Computed values

With r2SCAN, we obtain for Y2Au4ZnGa3 [P-4m2] an Y 4d projected DOS at the Fermi level (states/eV per Y atom) of 0.91, an Au 5d projected DOS at the Fermi level (states/eV per Au atom) of 0.11, a Zn 3d projected DOS at the Fermi level (states/eV per Zn atom) of 0.011, a Ga 4s projected DOS at the Fermi level (states/eV per Ga atom) of 0.043 and a Ga 4p projected DOS at the Fermi level (states/eV per Ga atom) of 0.47. Calculations on PdCu6Zn [P-6m2, #187] with r2SCAN yield a Pd 4d projected DOS at the Fermi level (states/eV per Pd atom) of 0.28, a Cu 3d projected DOS at the Fermi level (states/eV per Cu atom) of 0.10 and a Zn 3d projected DOS at the Fermi level (states/eV per Zn atom) of 0.008. With r2SCAN, we obtain for Ca5Au3 [I4/mcm, #140] a Ca 3d projected DOS at the Fermi level (states/eV per Ca atom) of 0.47 and an Au 5d projected DOS at the Fermi level (states/eV per Au atom) of 0.038. With r2SCAN, we obtain for Au10In3 [P63/m, #176] an Au 5d projected DOS at the Fermi level (states/eV per Au atom) of 0.091, an In 5s projected DOS at the Fermi level (states/eV per In atom) of 0.14 and an In 5p projected DOS at the Fermi level (states/eV per In atom) of 0.38. With r2SCAN, we obtain for Mg3Pt4Ga4 [Immm] a Pt 5d projected DOS at the Fermi level (states/eV per Pt atom) of 0.24, a Ga 4s projected DOS at the Fermi level (states/eV per Ga atom) of 0.088 and a Ga 4p projected DOS at the Fermi level (states/eV per Ga atom) of 0.45. With r2SCAN, we obtain for ScCo [Pm-3m] a Sc 3d projected DOS at the Fermi level (states/eV per Sc atom) of 0.23 and a Co 3d projected DOS at the Fermi level (states/eV per Co atom) of 0.12. Calculations on Ti2FeGa2 [I41/amd] with r2SCAN yield a Ti 3d projected DOS at the Fermi level (states/eV per Ti atom) of 0.26, a Fe 3d projected DOS at the Fermi level (states/eV per Fe atom) of 0.23, a Ga 4s projected DOS at the Fermi level (states/eV per Ga atom) of 0.002 and a Ga 4p projected DOS at the Fermi level (states/eV per Ga atom) of 0.037. Calculations on Y6SiP2S3 [C2/m, #12] with r2SCAN yield an Y 4d projected DOS at the Fermi level (states/eV per Y atom) of 0.40, a Si 3p projected DOS at the Fermi level (states/eV per Si atom) of 0.13, a P 3p projected DOS at the Fermi level (states/eV per P atom) of 0.066 and a S 3p projected DOS at the Fermi level (states/eV per S atom) of 0.057. With r2SCAN, we obtain for NbVCu2Ge4 [P4mm] a Nb 4d projected DOS at the Fermi level (states/eV per Nb atom) of 0.52, a V 3d projected DOS at the Fermi level (states/eV per V atom) of 0.88, a Cu 3d projected DOS at the Fermi level (states/eV per Cu atom) of 0.035, a Ge 4s projected DOS at the Fermi level (states/eV per Ge atom) of 0.010 and a Ge 4p projected DOS at the Fermi level (states/eV per Ge atom) of 0.066. Calculations on BaCu4F12 [Im-3m] with r2SCAN yield a Ba 5d projected DOS at the Fermi level (states/eV per Ba atom) of 0.001, a Cu 3d projected DOS at the Fermi level (states/eV per Cu atom) of 0.28 and a F 2p projected DOS at the Fermi level (states/eV per F atom) of 0.040. With r2SCAN, we obtain for Li2YMnSe4 [P2/m, #10] an Y 4d projected DOS at the Fermi level (states/eV per Y atom) of 0.049, a Mn 3d projected DOS at the Fermi level (states/eV per Mn atom) of 0.39 and a Se 4p projected DOS at the Fermi level (states/eV per Se atom) of 0.33. With r2SCAN, we obtain for Y5PdSe4 [C2/m] an Y 4d projected DOS at the Fermi level (states/eV per Y atom) of 0.77, a Pd 4d projected DOS at the Fermi level (states/eV per Pd atom) of 0.091 and a Se 4p projected DOS at the Fermi level (states/eV per Se atom) of 0.076. With r2SCAN, we obtain for La3Y2Ag3 [Immm, #71] a La 5d projected DOS at the Fermi level (states/eV per La atom) of 1.37, a La 4f projected DOS at the Fermi level (states/eV per La atom) of 0.12, an Y 4d projected DOS at the Fermi level (states/eV per Y atom) of 1.14 and an Ag 4d projected DOS at the Fermi level (states/eV per Ag atom) of 0.079. With r2SCAN+rVV10, we obtain for LaSb3 [C2/m, #12] a La 5d projected DOS at the Fermi level (states/eV per La atom) of 0.35, a La 4f projected DOS at the Fermi level (states/eV per La atom) of 0.11, a Sb 5s projected DOS at the Fermi level (states/eV per Sb atom) of 0.038 and a Sb 5p projected DOS at the Fermi level (states/eV per Sb atom) of 0.27. With r2SCAN, we obtain for La2NiPdAs2 [P-6m2] a La 5d projected DOS at the Fermi level (states/eV per La atom) of 0.37, a La 4f projected DOS at the Fermi level (states/eV per La atom) of 0.032, a Ni 3d projected DOS at the Fermi level (states/eV per Ni atom) of 0.082, a Pd 4d projected DOS at the Fermi level (states/eV per Pd atom) of 0.088, an As 4s projected DOS at the Fermi level (states/eV per As atom) of 0.002 and an As 4p projected DOS at the Fermi level (states/eV per As atom) of 0.093. With r2SCAN, we obtain for Ba2Cu3 [R-3m, #166] a Ba 5d projected DOS at the Fermi level (states/eV per Ba atom) of 0.71 and a Cu 3d projected DOS at the Fermi level (states/eV per Cu atom) of 0.048.